When the band of the bend of CH bonded to two C and W (mixed with the C-C stretch of CH bonded to two C and W; the 4th highest in wavenumber of 7 such; 2 modes per cell) at the reacting site after the step aniline → NHPh* + H* (aniline dissociates at a bond to H) on bare W(110) (1.1 nm² cell) is calculated with r2SCAN+rVV10 (remark: not checked against measurements; the product may have lower forms), the infrared intensity (per cell, field normal to the surface) is 0.5 km/mol.